## ordered Hf0.5Ti0.5Se2 (C2/m, No. 12), 2D sheet, 2 layers
r2SCAN+D3(BJ) results
conduction band minimum below the vacuum level: 5.42 eV

## Cd1 Rb2 Sn1 Te4 (I-42m, No. 121), (100) face, 8.8 Å film
r²SCAN results
conduction band minimum below the vacuum level: 3.90 eV

## Cl6 Na1 Tl2 Y1 (R-3, No. 148), (11-20) face, 3.8 Å film
HISS results
conduction band minimum below the vacuum level: 2.91 eV

## Br2 Cl1 Rb1 (Cm, No. 8), (010) face, 10.2 Å film
GGA-PBEsol results
conduction band minimum below the vacuum level: 4.36 eV

## CdCl2-type CdBr2 (R-3m, No. 166), 2D sheet, 1 layer
rev-vdW-DF2 results
conduction band minimum below the vacuum level: 4.22 eV

## Ga2 Sn1 Te1 (I-42d, No. 122), (110) face, 13.1 Å film
DFT-LDA results
conduction band minimum below the vacuum level: 4.20 eV

## ordered Hg0.5Zn0.5Te (Pmn21, No. 31), (100) face, 8.9 Å film
r²SCAN results
conduction band minimum below the vacuum level: 3.88 eV

## Cd1 K1 O2 Rb1 (I4mm, No. 107), (110) face, 8.5 Å film
SOGGA results
conduction band minimum below the vacuum level: 2.21 eV

## Cs1 I1 O3 (Pmn21, No. 31), (110) face, 15.0 Å film
HSE12s results
conduction band minimum below the vacuum level: 1.91 eV

## K2SbBr5 (C2), (100) surface, 11.8 Å film
rMGGAC results
conduction band minimum below the vacuum level: 3.48 eV

## Ag1 Bi1 F4 (P4/mmm, No. 123), (101) face, 9.8 Å film
vdW-DF3-opt2 results
conduction band minimum below the vacuum level: 4.43 eV

## Li3 O4 Ta1 (C2/m, No. 12), (010) face, 7.6 Å film
DFT-LDA results
conduction band minimum below the vacuum level: 5.20 eV

## Pb1 S2 Sn1 (Pmmn, No. 59), (010) face, 8.8 Å film
HSE results
conduction band minimum below the vacuum level: 3.28 eV

## Cl1 Cr1 S1 (Pmmn, No. 59), 2D sheet, 2 layers
rVV10 results
conduction band minimum below the vacuum level: 5.80 eV

## Ba1 Br1 H1 O1 (Pnma, No. 62), (010) face, 4.3 Å film
HSEsol+SOC results
conduction band minimum below the vacuum level: 1.85 eV

## O3 Os1 Tl1 (R-3, No. 148), (11-20) face, 5.4 Å film
HSE results
conduction band minimum below the vacuum level: 3.28 eV

## Ag1 Se2 Y1 (P-3m1, No. 164), (11-20) face, 12.1 Å film
r2SCAN+D3(BJ)-ATM results
conduction band minimum below the vacuum level: 3.63 eV

## Cs2 Ni3 S4 (Fmmm, No. 69), (110) face, 5.0 Å film
HSE results
remark: doubtful: the cells may differ in a second way, such as a distortion that only some of them made, so their differences needn't come from the stated change
conduction band minimum below the vacuum level: 1.90 eV

## S1 Se2 Te2 Zn5 (I-4m2, No. 119), (100) face, 4.1 Å film
DFT-LDA results
conduction band minimum below the vacuum level: 3.47 eV

## Cd1 H1 K2 Sb1 (P21/m, No. 11), (100) face, 14.1 Å film
rMS-RPBEl results
conduction band minimum below the vacuum level: 0.89 eV

## Ca1 O2 Zn1 (P3121, No. 152), (10-10) face, 15.7 Å film
HISS results
conduction band minimum below the vacuum level: 1.64 eV

## BaAsF (Cmcm), (001) surface, 6.5 Å film
HSE results
remark: doubtful: this k-mesh is coarse for a metal
conduction band minimum below the vacuum level: 2.92 eV

## In1 S6 Sb3 (P21/m, No. 11), 2D sheet, 1 layer
DFT-LDA results
conduction band minimum below the vacuum level: 4.78 eV

## Sb2 Sr2 Te1 (I4/mmm, No. 139), (100) face, 8.6 Å film
HSE results
conduction band minimum below the vacuum level: 3.68 eV